Calculated properties

Crystal  Case  Functional  Remark  Energy of the heaped or upright form less the flat-lying form [eV]
Ag_3 on low-temperature (α) cristobalite SiO₂(101), 4.9 F·nm⁻²  adsorption only, no surface reaction  PBEsol  the same calculation in r2SCAN+rVV10 missed its lab check  -0.01
2-atom Co cluster on TiN(111) terminated by a complete O layer at the positions of the next N layer  adsorption only, no surface reaction  RPBE  the same calculation in r2SCAN+rVV10 missed its lab check; its magnetic state differs between methods; an idealized termination  0.04